Simulation summary

ordered AlP0.5Sb0.5 [Pmm2]
functional: DFT-PBEsol
volumetric mass density: 3.502 g/cm3
average distance from each atom to its closest neighbor: 2.461 Å
unit cell dimension a: 4.108 Å
unit-cell parameter b: 12.45 Å
lattice parameter c: 5.749 Å
average distance d_avg from P to the 4 nearest atoms: 2.416 Å